Calculated properties

triclinic PdB11Si4 in P1, distant pair | GGA-PBEsol (remark: doubtful: the reference from which the result counts may be unsound) | binding energy Eb of the defect pair (negative for attraction) -1.795 eV
triclinic titanium tritelluride in P-1 | r²SCAN+D3(BJ) | cell volume per atom 27 A^3/atom
cubic BiCs2F6 in Fm-3m, (111) facet, 10.7 Å slab | HSE | electron work function 5.8 eV
1T-tantalum disulfide, O atom occupying a S lattice site, doped with 5.56% oxygen | r²SCAN+D3(BJ) (remark: doubtful: the cells may differ in a second way, such as a distortion that only some of them made, so their differences needn't come from the stated change) | N(E) within ~0.4 eV of EF 0.377 states/eV per atom
trigonal SnHfSSe3 in P3m1, neutral vacancy on the Se sublattice (site 1 of 6), pure-element reservoirs, 36-atom supercell | r²SCAN+D3(BJ) | defect formation energy 1.6 eV
tetragonal CuPN2 in I-42d, Ge atom occupying a N lattice site, doped with 5% germanium | HISS | calculated energy gap between occupied and unoccupied states 1.137 eV | net spin magnetization integrated over the cell 1 Bohr magnetons | largest atomic spin magnetic moment 0.163 Bohr magnetons
triclinic Pd3Co4FeB8 in P1 | HSE | N(E) within ~0.4 eV of EF 0.197 states/eV per atom
monoclinic Hf2BiNaO6 in C2/m, Lu atom occupying a Hf lattice site, site fraction 1/6 | HSE | substitution energy 2.1 eV
Y2AgNi3Ge4 in C222, Al substituting for Ge (site 2 of 3), 1 in 12 | vdW-DF-C09 (remark: doubtful: it includes the strain energy of another functional's geometry) | substitution energy -0.2 eV
triclinic SnSiTe3 in P-1, Sb atom occupying a Sn lattice site, site fraction 1/6 | mBEEF | calculated energy gap between occupied and unoccupied states 0.000 eV
rhombohedral Bi2YLa in R-3m, (11-20) facet, 6.8 Å slab | GGA-PBEsol | surface energy per unit area 1.0 J/m^2
HfZrTi2Ni4Si4 in Cm | GGA-PBEsol | calculated electronic band gap 0.0 eV
rhombohedral ZnCd6S2Se5 in R3m, In atom occupying a Cd lattice site (site 1 of 6), site fraction 1/24 | HSE | substitution energy 1.0 eV
orthorhombic Zn2BaGe2O7 in Cmcm | GGA-PBEsol | enthalpy of formation -1.9 eV per atom
trigonal NiTi3S6 in P-31c, Co atom occupying a Ni lattice site, site fraction 1/4 | r²SCAN | substitution energy 0.2 eV
trigonal WTiCN in P3, neutral vacancy on the W sublattice (next to 3 C and 3 N), pure-element reservoirs, 36-atom supercell | r²SCAN+D3(BJ)-ATM+SOC (remark: doubtful: it includes the strain energy of another functional's geometry) | defect formation energy 6.2 eV
rhombohedral WNb3HfC5 in R3m | r²SCAN+SOC | N(E) within ~0.4 eV of EF 0.314 states/eV per atom
trigonal Pb2SrTe3 in P-3m1 | GGA-PBEsol | Debye temperature ΘD from the average sound velocity 184.8 K
tetragonal AgKC2 in P4/mmm, (110) facet, 12.0 Å slab | HSE | average nearest-neighbor distance 1.898 Å | film thickness t from the outermost nuclear positions 9.205 Å | shortest nearest-neighbor distance 1.236 Å
orthorhombic Pt4HfSr2Ge3 in C222, Ir atom occupying a Pt lattice site (site 1 of 3), site fraction 1/12 | GGA-PBEsol | substitution energy 0.3 eV
W3MoO12 in Pmm2, Nb substituting for W (site 2 of 2), 1 in 6 | r²SCAN | a-axis length 5.340 Å | b lattice parameter 10.66 Å | length of lattice vector c 3.989 Å | avg. dopant–NN distance (5 neighbors) 1.930 Å | relative variation of the volume per atom 1.150 %
NiPd, slab cut parallel to the (001) plane, ~9 Å thick ({311} of the parent cubic lattice), outermost Pd replaced by Pt | LDA | N(E) within ~0.2 eV of EF 1.647 states/eV per atom | spin polarization around the Fermi energy -52.72 % | largest atomic spin magnetic moment 0.761 Bohr magnetons
rhombohedral Zn2Mg2SrGe2 in R-3m, Ga atom occupying a Ge lattice site, site fraction 1/8 | GGA-PBEsol | a-axis length 4.424 Å | length of lattice vector c 25.00 Å | avg. dopant–NN distance (10 neighbors) 2.907 Å | relative variation of the volume per atom 0.023 %
monoclinic VZrHf2S8 in P2/m, Cl atom occupying a S lattice site (next to 2 Hf and 1 V), site fraction 1/16 | r²SCAN+D3(BJ) | N(E) within ~0.4 eV of EF 0.172 states/eV per atom | largest atomic spin magnetic moment 1.615 Bohr magnetons